When ZrCu4Sn (space group F-43m, no. 216) is calculated with LDA (VWN), the calculated band-gap energy is 0.00 eV. When Sn2NiF6 (space group P-3, no. 147) is calculated with rVV10, the calculated band-gap energy is 1.54 eV. We ran HSE06 on Mg3BeSeTe3 (space group Pmm2, no. 25) and found that its calculated band-gap energy is 2.90 eV. When Hf4CN3 (space group Cmmm, no. 65) is calculated with vdW-DF3-opt2, the calculated band-gap energy is 0.00 eV.